Computed values

## triclinic C12H24MgO2 (P-1)
r2SCAN+rVV10 results
average Bader volume of Mg: 6.5 Å3
average Bader volume of H: 6.6 Å3
average Bader volume of C: 9.4 Å3
average Bader volume of O: 12.8 Å3

## Zr2V3Mo (R-3m)
r²SCAN results
unscreened Drude plasma frequency ħω_p: 3.73 eV
smallest eigenvalue of the unscreened plasma frequency tensor: 3.59 eV
energy of the lowest plasmon mode: 10.09 eV
fraction of incident sunlight absorbed by an opaque specimen: 36 %
visible light transmittance of a 10 nm film: 12 %
bandwidth of hyperbolic dispersion: 0.00 eV

## NaZnMoO4(OH) (Pnma)
r²SCAN results
distance to the convex hull: 0.0 meV/atom
cohesion energy: 4.65 eV/atom
crystal density: 3.99 g/cm^3
lab value: density = 3.965 g/cm³ (single crystal, calculated from lattice parameters, X-ray)

## monoclinic CeNa2PrSe4 (P2/m)
HSE06 results
remark: 4f levels left out
calculated band-gap energy: 2.69 eV

## tetragonal Ni2PtSc2 (P4/mbm)
r²SCAN results
average Bader volume of Sc: 10.3 Å3
average Bader volume of Ni: 16.1 Å3
average Bader volume of Pt: 24.5 Å3

## orthorhombic BaN8Si6 (Imm2)
r²SCAN results
G: 115 GPa
E: 282 GPa
lateral contraction ratio ν: 0.23
crystal density: 3.86 g/cm^3
incompressibility K: 171 GPa
universal anisotropy factor A_U: 0.27

## hexagonal CuIn3Pd2Sc3 (P-62m)
r²SCAN results
colour parameter L*: 80
CIELAB red-green coordinate a*: 0.00
b*: 11
CIELAB chroma: 11

## SrW6S8 (R-3)
r²SCAN results
colour parameter L*: 69
CIELAB red-green coordinate a*: -5
b*: -2
CIELAB chroma: 6

## orthorhombic Mg3P2Pd4Pt3 (Cmmm)
r²SCAN results
reflectance (λ = 450 nm): 57 %
reflectance (λ = 550 nm): 60 %
reflectance (λ = 633 nm): 64 %
reflectance (λ = 650 nm): 63 %

## KBa2USe5 (Immm)
r2SCAN+rVV10 results
largest sphere-integrated spin magnetisation: 1.28 μB

## tetragonal In2LaSb (P4/mmm)
r2SCAN+rVV10 results
G: 24.5 GPa
E: 64.4 GPa
lateral contraction ratio ν: 0.31
crystal density: 7.48 g/cm^3
incompressibility K: 56.8 GPa
universal anisotropy factor A_U: 0.47

## cubic As7Mn3 (Im-3m)
r²SCAN results
magnetization M: 0.00 μB/atom

## monoclinic BaNiZn11 (C2/m)
r²SCAN results
Ba 5d projected DOS at the Fermi level (states/eV per Ba atom): 1.25
Ni 3d projected DOS at the Fermi level (states/eV per Ni atom): 0.89
Zn 3d projected DOS at the Fermi level (states/eV per Zn atom): 0.009

## orthorhombic F2Mg2O3Se (Pnma)
r2SCAN + spin-orbit coupling results
spin splitting of the valence band: 0.00 meV
linear spin-splitting coefficient for holes: 0.00 eV Å
energy separation of the spin-split conduction bands: 0.00 meV
spin-splitting coefficient α_CB: 0.00 eV Å

## KBe2InF8 (C2/m)
r2SCAN shifted to the HSE06 gap results
refractive index in the long-wavelength limit: 1.36
optical dielectric constant: 1.86
refractive index at 589 nm: 1.37
long-wavelength birefringence: 0.010
birefringence at 589 nm: 0.011
Abbe number V_d: 100

## orthorhombic AuNbPd2 (Pmmn)
r²SCAN results
elastic stiffness constant C11: 334 GPa
elastic stiffness constant C12: 118 GPa
elastic stiffness constant C13: 142 GPa
elastic stiffness constant C22: 358 GPa
elastic stiffness constant C23: 158 GPa
elastic stiffness constant C33: 337 GPa

## tetragonal La2Rh4Sb3Zr (P-4m2)
r²SCAN results
La 5d projected DOS at the Fermi level (states/eV per La atom): 0.78
La 4f projected DOS at the Fermi level (states/eV per La atom): 0.10
Zr 4d projected DOS at the Fermi level (states/eV per Zr atom): 1.24
Rh 4d projected DOS at the Fermi level (states/eV per Rh atom): 0.61
Sb 5s projected DOS at the Fermi level (states/eV per Sb atom): 0.035
Sb 5p projected DOS at the Fermi level (states/eV per Sb atom): 0.37

## tetragonal CeCoGe3 (I4mm)
r²SCAN results
number of electrons in occupied 5d states per Ce atom: 2.3
centroid of the occupied Ce 5d PDOS (E_F = 0): -3.36 eV
number of electrons in occupied 4f states per Ce atom: 1.2
centroid of the occupied Ce 4f PDOS (E_F = 0): -0.49 eV
number of electrons in occupied 3d states per Co atom: 8.0
centroid of the occupied Co 3d PDOS (E_F = 0): -1.94 eV

## orthorhombic HfMoSi (Pnma)
r²SCAN results
⟨ε_2^inter⟩ (800–2500 nm): 36

## monoclinic B2Ni3Ru (C2/m)
r²SCAN results
formation energy from the elements: -0.20 eV/atom

## tetragonal Ca8ClP5 (I-4)
r²SCAN results
calculated lowest direct bandgap: 1.98 eV

## orthorhombic Cu5Mg7Y (Imm2)
r²SCAN results
ρ × λ (worst axis): 19.4 ×10⁻¹⁶ Ω m²

## triclinic Ag2BiCuF8 (P-1)
r2SCAN+U results
average Bader charge of Ag: 1.07 e
average Bader charge of Bi: 2.29 e
average Bader charge of Cu: 1.41 e
average Bader charge of F: -0.73 e

## hexagonal Co3Ga2Y (P6/mmm)
r²SCAN results
number of electrons in occupied 4d states per Y atom: 2.2
centroid of the occupied Y 4d PDOS (E_F = 0): -2.71 eV
number of electrons in occupied 3d states per Co atom: 7.8
centroid of the occupied Co 3d PDOS (E_F = 0): -2.35 eV
number of electrons in occupied 4s states per Ga atom: 1.1
centroid of the occupied Ga 4s PDOS (E_F = 0): -7.31 eV

## orthorhombic In2Mg5 (Ibam)
r²SCAN results
small-sphere absorption in water over the 400–700 nm range: 7.2 μm²/μm³
small-sphere absorption in water over the 700–1350 nm range: 2.2 μm²/μm³

## monoclinic Ir2SiSr2 (C2/c)
r²SCAN results
nearest-neighbour Ir–Si distance: 2.43 Å
nearest-neighbour Sr–Ir distance: 3.09 Å

## triclinic C6H19N7O4 (P-1)
r2SCAN+rVV10 results
calculated lowest direct bandgap: 5.22 eV

## monoclinic C11H17NO2 (P2_1)
r2SCAN+rVV10 results
formation energy from the elements: -0.23 eV/atom

## tetragonal Cl5Fr4Tl (I4)
r2SCAN+rVV10 results
effective hole mass along the crystallographic c axis: 1.0 m_0

## rhombohedral InSe6Ti3 (R-3)
r2SCAN+rVV10 results
colour parameter L*: 59
CIELAB red-green coordinate a*: 9
b*: 2
CIELAB chroma: 9

## triclinic Au3Cu4Zn2 (P-1)
r²SCAN results
unscreened Drude plasma frequency ħω_p: 8.10 eV
smallest eigenvalue of the unscreened plasma frequency tensor: 7.56 eV
−ε_1/ε_2 at 633 nm: 3.0
fraction of incident sunlight absorbed by an opaque specimen: 19 %
visible light transmittance of a 10 nm film: 48 %
bandwidth of hyperbolic dispersion: 0.00 eV

## Ag3Cu2Se4 (P-1)
r²SCAN results
ρ × λ (worst axis): 32.0 ×10⁻¹⁶ Ω m²